DFT results

Q: What does rev-vdW-DF2 give for the band of the bend of NH bonded to two Si (the 2nd highest in wavenumber of 3 such; one mode per cell) at the reacting site after the step N-H* + SiMe3Cl → N-SiMe2Cl* + CH4 on β-Si3N4(0001) with 6.0 NH2/nm² and 6.0 NH/nm² (1.5 nm² supercell) (remark: not checked against measurements; the product may have lower forms)?
A: The IR band intensity per simulation cell (electric field along the surface normal) is 0.2 km/mol.

Task: estimate the DFT (PBEsol) result for the band of the N-C stretch of CH3 bonded to N (mixed with the C-C stretch of CH3 bonded to C; 2 modes per cell) at the reacting site after the step O-H* + O-Hf(NEtMe)3* → (O)2Hf(NEtMe)2* + HNEtMe (earlier: Hf(NEtMe)4 binds at O-H and loses NEtMe as HNEtMe) on amorphous SiO2 surface carrying 4.1 × 10¹⁴ OH/cm² (1.5 nm² supercell) (remark: not checked against measurements; one small patch, and a learned potential made the glass; the product may have lower forms).
Answer: IR band intensity per simulation cell (electric field along the surface normal) 150 km/mol

Q: What does DFT (PBEsol) give for the band of the symmetric B-H stretch of BH2 bonded to two Ge (one mode per cell) at the reacting site after the step BH3(g) + H* → BH2* + H2(g) (at a surface Ge atom next to Ge) on hydrogen-terminated Si(001) 2×1 surface (2.4 nm² supercell) (remark: not checked against measurements; the product may have lower forms; rough, from few k-points)?
A: The infrared band strength per cell, summed over the two in-plane axes is 2.7 km/mol.

Q: What does r²SCAN+rVV10 give for the band of the bend of OH bonded to two Al and Hf (the lower in wavenumber of 2 such; 2 modes per cell) at the reacting site after the step O-H* + HfCl4 → O-HfCl3* + HCl on hydroxylated α-Al2O3(0001) with a bridging OH density of 15.3 nm⁻² (1.4 nm² supercell) (remark: not checked against measurements; the product may have lower forms)?
A: The IR band intensity per simulation cell (electric field along the surface normal) is 11 km/mol.